First-principles data

DD-r2SCAN gives the (Nb_Zr–Ga_Zr) defect complex in monoclinic ZrO₂ (lowest-energy configuration for each charge state) (remark: not checked against measurements) a relaxation volume (charge 0) of -6.0 Å³, a slope of the formation energy with tensile biaxial strain in the (001) plane (charge 0) of 232 meV/% and a slope of the formation energy with tensile strain under uniaxial stress along [100] (charge 0) of 43 meV/%.
r2SCAN predicts that Ca on Hf's site next to interstitial H in monoclinic HfO2 (P21/c) (in its lowest form at each charge) (remark: the pair may not be bound; not checked against measurements) has a relaxation volume (charge -3, Fermi level at the valence band top) of 14.6 Å³, a relaxation volume (charge -3, Fermi level at the conduction band bottom) of 12.0 Å³, a slope of the formation energy with tensile biaxial strain in the (001) plane (charge -3, Fermi level at the valence band top) of -244 meV/% and a slope of the formation energy with tensile strain under uniaxial stress along [100] (charge -3, Fermi level at the valence band top) of -192 meV/%.
HSE06 gives the (Oᵢ–S_C) defect complex in 4H-SiC (lowest-energy configuration for each charge state) (remark: not checked against measurements) a relaxation volume (charge 0) of 17.7 Å³, a slope of the formation energy with tensile biaxial strain in the (001) plane (charge 0) of -473 meV/%, a slope of the formation energy with tensile strain under uniaxial stress along [100] (charge 0, minimum over orientations) of -201 meV/% and a slope of the formation energy with tensile strain under uniaxial stress along [100] (charge 0, maximum over orientations) of -160 meV/%.
DD-r2SCAN predicts that the (W_Hf–La_Zr) defect complex in HfZrO₄ (Pc, monoclinic) (ordered alloy, lowest-energy configuration for each charge state) (remark: not checked against measurements) has a relaxation volume (charge +1, Fermi level at the valence band top) of 9.5 Å³, a relaxation volume (charge +1, Fermi level at the conduction band bottom) of 11.7 Å³, a slope of the formation energy with tensile biaxial strain in the (001) plane (charge +1, Fermi level at the valence band top) of -199 meV/% and a slope of the formation energy with tensile strain under uniaxial stress along [100] (charge +1, Fermi level at the valence band top) of -90 meV/%.